Calculated properties

With r2SCAN+rVV10, we obtain for Tl2CdGeTe4 in I-42m a formation energy of the most stable exchange antisite pair of 0.51 eV.